* trigonal ordered Hg0.25Zn0.75S (No. 156), +2% biaxial strain parallel to (10-10): DFT (PBE) calculated bandgap energy 0.78 eV
* tetragonal AgCu (No. 123), +3% strain applied along the [001] axis: MS2 atomic volume 14.1 Å³ per atom